Calculated properties

crystal, system, method, remark, result
chlorine segregated at the Mo(110)∥Si-terminated 3C-SiC(111) coincidence interface, "one solute atom per 0.84 nm², matched at 6:5 surface cells, rotated by 19.5°, SiC strained by 2.3% and 0.2%", DFT-r2SCAN, "not checked against measurements; an idealized interface, with no sites tried inside the SiC", "ΔE_seg for the most stable segregation site, bulk Mo substitutional reference (negative = attractive) -2.62 eV"
one Ga atom on free-standing monolayer 1H-WSe2 with a vacancy of one W and all its six Se neighbours, where it lands, r2SCAN+rVV10, -, Q_B(Ga) -0.04 e; shortest gallium–tungsten distance 3.02 Å
the gas-phase ion-pair formation e⁻ + CoCl(CO)3 → CoCl(CO)2⁻ + CO⁺ + e⁻, -, r2SCAN-D4//ωB97X-D3(BJ), not checked against measurements; a ground state's spin is unsure, thermodynamic threshold (T = 0 K) 12.84 eV
antiparallel bilayer of CdI2-type ZnCl2 on H-MoTe2 sliding from AbA BaC to AbA CbA stacking, "sites lettered from the bottom, anions in capitals, strained to a common lattice", HSE06-D3(BJ) on r2SCAN+rVV10 geometries, not checked against measurements, change in the electrostatic potential rise from the vacuum below to the vacuum above 16.8 mV; switchable 2D polarisation (half the magnitude of the change in vertical dipole per unit area) 0.074 pC/m
one Al atom on free-standing graphene with a divacancy whose 4 rim atoms are replaced by O, at the transition state for passing through, r2SCAN+rVV10, the spin state depends on the k-mesh, μ_Al (Hirshfeld) 0.02 μB; total magnetization 1 μB
I-precovered Rh(111) (4.0 I per nm²) with adsorbed CCHC, 1.01 nm² cell, r2SCAN+rVV10//rev-vdW-DF2, the same calculation in rev-vdW-DF2 missed its lab check on clean surfaces; the slab's lower magnetic state isn't used, formation energy referenced to gas-phase CH4 and H2 4.75 eV; weakening of adsorption relative to the clean surface (positive if weaker) 0.61 eV
multilayer MoS2 with 4 layers in an AbA–CaC–BcB–CbC arrangement, "sites lettered from the bottom, anions in capitals", rev-vdW-DF2 with spin-orbit coupling, not checked against measurements, calculated band gap 0.94 eV
amorphous Ga2O3, "Ga atom (neighbours O at 1.89, 1.99, 2.01 and 2.02 Å; nearest metal Ga at 3.10 Å; 2.43 Å from the defect) with the most spin in its sphere at an O vacancy holding two H (charge +1; as one H on metal and a hydroxyl; the missing O was bonded to 3 Ga; nearest metals Ga at 1.9 Å, Ga at 1.9 Å, Ga at 2.5 Å, Ga at 3.3 Å and Ga at 3.5 Å)", DFT-r2SCAN, a learned potential made the glass; this form is never the stable one in HSE06, local s spin magnetization inside the PAW sphere 0.189 electrons; p component of the local spin magnetization in the PAW sphere 0.095 electrons; net spin of d character in the atom's projector augmented-wave sphere 0.008 electrons
amorphous Ga-Zn oxide (Ga:Zn = 2:1), "O atom (bonded to 3 Ga at 1.83 to 1.98 Å) (the higher in coupling of 2 such), defect-free, quenched sample 2", DFT-r2SCAN, such values missed their lab check; a learned potential made the glass, ¹⁷O quadrupole coupling C_Q (eQV_zz/h) 5.78 MHz; η_Q 0.38
the reaction cyclo[CCCH2CH2CCHCH2CH]* → cyclo[CCCH2CH2CCCH2CH]* + H* on Ru(0001), -, optB88-vdW//rev-vdW-DF2, the same calculation in rev-vdW-DF2 missed its lab check, E_a from the adsorbed reactant 0.32 eV
cubic diamond (C), "pair made of a substitutional Ge impurity and a substitutional O impurity (GeC–OC), charge -2, atom: C with 3 C at 1.45 to 1.54 Å and 1 Ge at 2.21 Å, 2.0 Å from the defect", r2SCAN ΔSCF, such values missed their lab check, "E_B(C 1s) − E_B(C 1s, perfect crystal) -4.58 eV; initial-state C 1s binding-energy shift with respect to the pristine crystal -4.21 eV; screening contribution to the C 1s binding-energy shift with respect to the pristine crystal -0.37 eV"
"Y2O3(111) (bixbyite, hydroxylated, bridging OH: 3.1 nm⁻²)", -, HSE06 ΔSCF on r2SCAN+rVV10 geometries, "its lab check passed, but had no case like this; its calibration, in a metal, may not carry over", "interior Y 3d5/2 BE (depth ≈ 4 Å, vs. E_vac, one-point calibration to experiment) 160.01 eV"
polar orthorhombic (Pca21) ZrO2 with Sr on 6.25% of the cation sites and compensating vacancies on 3.12% of the O sites, "(001) film at +2% biaxial strain, one quasi-random Zr30Sr2O62 cell", HSE06 on r2SCAN+rVV10 geometries, not checked against measurements, calculated band gap (counting any defect levels) 4.95 eV
the gas-phase dissociative ionization e⁻ + Mo(NtBu)H → Mo(NtBu)⁺ + H + 2 e⁻, -, ωB97M-V//ωB97X-D3(BJ), not checked against measurements, thermodynamic threshold (T = 0 K) 9.00 eV
α-quartz SiO2, "Pb substitutional on Si (PbSi), charge +1, spin 1/2, about C1 symmetry, nucleus: O with 1 Si at 1.70 Å and 1 Pb at 2.21 Å, with the most spin", DD-PBE0 on HSE06 geometries, "HSE06, which gave the structure, may spread the hole too far", ¹⁷O isotropic hyperfine coupling constant -61.7 MHz; ¹⁷O anisotropic hfi parameter (A∥ − a)/2 -135 MHz; electric quadrupole interaction constant eQV_zz/h of O-17 -14.4 MHz; site spin magnetisation (Voronoi-cell integration) 0.922 electrons
gas-phase reaction SiHCl3 + HF → SiHFCl2 + HCl, -, transition-state theory on PBE0-D3(BJ), not checked against measurements; the barrier from the reactants' complex may be much higher, decadic logarithm of the rate per molecule (s⁻¹) at T = 200 °C with 100 Pa of the co-reactant -8.4; decadic logarithm of the rate per molecule (s⁻¹) at T = 300 °C with 100 Pa of the co-reactant -6.4; decadic logarithm of the rate per molecule (s⁻¹) at T = 400 °C with 100 Pa of the co-reactant -5.0
"Si28B6P4O75 glass (a borophosphosilicate with Si, B and P in the atomic proportions 14:3:2)", "reaction B-O + H2 → B-H + H-O of one molecule with one B-O bond, at one 1.35 Å bond picked for a low transition state, with the attacked B bonded to 3 O, and the leaving O to 1 B and 1 Si at an angle of 134° to the bond", r2SCAN+rVV10, the glass is a bond-switching model; the highest of 2 saddles; the attacked bond doesn't fully break, ZPE correction to the barrier measured from the separated reactants (free gas and empty glass) 0.13 eV
gas-phase reaction AuCl(NMe3) → AuCl + NMe3, -, a collision-limit estimate on r2SCAN-D4//PBE0-D3(BJ), not checked against measurements, upper bound on log10(k∞/s⁻¹) at 200 °C -5.3; upper bound on log10(k∞/s⁻¹) at 300 °C -1.2; upper bound on log10(k∞/s⁻¹) at 400 °C 1.6
regular network Zr-O bond near the interface of a-SiO2 with an a-ZrO2 overlayer, "2.1 Å into the amorphous ZrO2 from interface 1, total charge 0, reaction: Zr-O + H2O → Zr-OH + H-O", DFT-HSE06, one path at one site in one model; the bonds that change differ from those named; an end point may not be fully relaxed; may include a change elsewhere in the stack; the path dips below its end; not checked against measurements, "energy difference between final and initial states, E_f − E_i 1.41 eV"
gaseous LaH(NHMe)2, name: hydridobis(methylamido)lanthanum, CCSD(T)//ωB97X-D3(BJ), not checked against measurements, vertical ionization potential 8.08 eV; adiabatic ionisation potential (AIP) for forming the rearranged cation 5.95 eV; EA_vert 0.23 eV; electron affinity (adiabatic) 0.42 eV; anion VDE 0.51 eV
the reaction AlHCl2* → AlCl2* + H* on W(110), -, rev-vdW-DF2, this method missed its lab check; the top lies below the separated reactants or products, E_a from the adsorbed reactant 0.09 eV; E_TS − E(gas-phase reactant) -2.89 eV
amorphous In-Ga-Zn-O (In:Ga:Zn = 2:1:3), "O atom (bonded to 1 In, 1 Ga and 2 Zn; 3.02 Å from the defect) at an O vacancy holding two H (charge +2; as one H on metal and a hydroxyl; the missing O was bonded to 1 In and 3 Zn; nearest metals Zn at 1.7 Å, Zn at 2.2 Å, Zn at 2.2 Å, In at 2.5 Å and Zn at 3.0 Å)", DFT-r2SCAN, "not checked against measurements; a learned potential made the glass; without the cell's charged background, about 0.2 eV higher per unit of positive charge; with the core hole its sign may differ", initial-state ΔBE(O 1s) vs. the O mean in the defect-free film 0.59 eV; initial-state ΔBE(O 1s) vs. the same atom without the defect 0.11 eV
gaseous In(C5Me5), name: (pentamethylcyclopentadienyl)indium, binary-encounter-Bethe (BEB) theory on Hartree-Fock orbitals with an ωB97M-V threshold, not checked against measurements, total ionisation cross section σ_ion for 8 eV electrons 0.368 Å²; total ionisation cross section σ_ion for 10 eV electrons 2.12 Å²; total ionisation cross section σ_ion for 12 eV electrons 3.68 Å²; total ionisation cross section σ_ion for 15 eV electrons 6.12 Å²; total ionisation cross section σ_ion for 20 eV electrons 12.0 Å²; total ionisation cross section σ_ion for 30 eV electrons 20.5 Å²
wet-etch reaction in which aqueous F⁻ breaks the Si-H bond of a Si(GeH3)2(OH)-H cluster modeling SiGe, "3 further explicit waters, etchant at 1 mol/L, associative path", ωB97M-V/SMD//B3LYP-D4, this method missed its lab check, "electronic energy of the reactant complex relative to the isolated reactants -48.0 kJ/mol; relative electronic energy of TS1 (Si–F bond forming, separated reactants = 0) -31.4 kJ/mol; electronic energy of the first intermediate (adduct) relative to the separated reactants -45.0 kJ/mol; electronic energy of the post-cleavage intermediate Int2 (new ligand on the central atom) relative to the separated-reactant asymptote 26.0 kJ/mol; E(TS3) − E(separated reactants) for the step with 2 H transfers 42.9 kJ/mol; relative electronic energy of the product complex (separated reactants set to zero) -86.0 kJ/mol"